- VW2NbSi5 (Cm): PET-OMat-S (machine-learned potential) polycrystalline shear modulus in the Voigt-Reuss-Hill approximation 109.3 GPa, isotropic Young's modulus in the Voigt–Reuss–Hill (VRH) scheme 276.0 GPa, Poisson's ratio (Voigt–Reuss–Hill average) 0.263, longitudinal acoustic velocity (polycrystalline average) 6.333 km/s, polycrystalline shear wave velocity 3.591 km/s, Debye temperature derived from elastic moduli 490.9 K